Simulation summary

## one N2 molecule on free-standing monolayer 1H-MoS2 with a vacancy of one Mo and all its six S neighbours
HSE06-D3(BJ) on r2SCAN+rVV10 geometries results
remark: r2SCAN+rVV10 missed its lab check on the few such cases measured; the empty opening is metastable; the gas bonds to the opening on its way, and may stay there; the molecule can also react with the sheet; partly strain, at r2SCAN+rVV10's lattice constant; only a gas that has settled in a well meets a barrier
energy at the top of the permeation barrier, measured from the gas-phase level: -0.063 eV